We ran HSE06 on TaNb4Si3 in I4/mcm (remark: doubtful: it includes the strain energy of another functional's geometry) and found that its E_form is -0.75 eV/atom. We ran rMS-RPBEl on the (110) surface of Fr2Te3 in Cmc21 (13.9 Å thick film) and found that its ionization potential (IP) is 3.89 eV. We ran BLYP on Ca substituting for Mg in Mg2AuAg in P4/mmm (1 in 16) and found that its density of electronic states g(E) within roughly 0.4 eV on either side of the Fermi level is 0.292 states/eV per atom. When a neutral Se vacancy in a sheet of PdSeO3 (40-atom cell) is calculated with r²SCAN, the total magnetic moment per cell is 2 μB and the largest single-site spin moment (m_max) is 0.494 μB. When Ta5Ti3Si8 in Cm is calculated with optB88-vdW (remark: doubtful: it includes the strain energy of another functional's geometry), the ΔE_mix vs. Pnma TiSi and Pnma TaSi is -20.36 meV atom⁻¹. We ran HISS+SOC on a slab model of the (10-10) surface of Pt3GeBi5 (thickness: approx. 11 Å, indexing: ordered cell, substitution: Sb for outermost Bi) and found that its calculated energy gap is 0.00 eV. We ran PET-MAD-S 1.6 (machine-learned potential) on a silicon-on-indium substitution (Si_In) in InAl5N5As in P3m1 (1-in-4 replacement) and found that its substitution energy E_sub is -2.27 eV. We ran PBEsol on an aluminum-on-oxygen substitution (Al_O) in tetragonal BaO2 (1-in-32 replacement) (remark: doubtful: the moment doesn't fit the electron count, so bands are partly filled on this k-mesh) and found that its calculated maximum bandgap in the neighbourhood of the Fermi energy is 1.762 eV and its calculated E_LUMO − E_HOMO is 0.000 eV. When CrAl in P4/nmm is calculated with LDA, the density of electronic states g(E) within roughly 0.2 eV on either side of the Fermi level is 0.550 states/eV per atom and the avg. Fermi velocity vF is 3.343 10⁵ m/s. When the (11-20) surface of Ba2AuP in R-3m (9.3 Å thick film) is calculated with PBEsol, the electron affinity is 2.67 eV. When the (100) surface of Sr5N2S2 in C2/m (11.3 Å thick film) is calculated with optB88-vdW, the electron affinity is 2.42 eV. When Ir substituting for Co in FeCoPd6 in P4/mmm (1 in 4) is calculated with r²SCAN (remark: doubtful), the substitution energy E_sub is 0.44 eV.